rhodium silicide Rh2Si in Pnma, #62, 0.2 at% Si above stoichiometry by RPBE + transition-state theory with r²SCAN vibrations (remark: the same calculation in r2SCAN missed its lab check on diffusion in compounds; a lower path may exist) -> diffusion activation energy Q of Rh along [010] for net transport, not tracer diffusion, at 300 °C 1.32 eV, base-10 logarithm of the net-transport diffusion coefficient of rhodium along [010], as distinct from its tracer value, in cm²/s at 100 °C -21.0, base-10 logarithm of the net-transport diffusion coefficient of rhodium along [010], as distinct from its tracer value, in cm²/s at 300 °C -14.8, base-10 logarithm of the net-transport diffusion coefficient of rhodium along [010], as distinct from its tracer value, in cm²/s at 400 °C -13.1
rhodium silicide RhSi in Pnma, #62, exactly stoichiometric by RPBE + transition-state theory with r²SCAN vibrations (remark: the same calculation in r2SCAN missed its lab check on diffusion in compounds; a lower path may exist) -> diffusion activation energy Q of Rh along [010] for net transport, not tracer diffusion, at 300 °C 3.88 eV, base-10 logarithm of the net-transport diffusion coefficient of rhodium along [010], as distinct from its tracer value, in cm²/s at 100 °C -52.0, base-10 logarithm of the net-transport diffusion coefficient of rhodium along [010], as distinct from its tracer value, in cm²/s at 300 °C -33.7, base-10 logarithm of the net-transport diffusion coefficient of rhodium along [010], as distinct from its tracer value, in cm²/s at 400 °C -28.6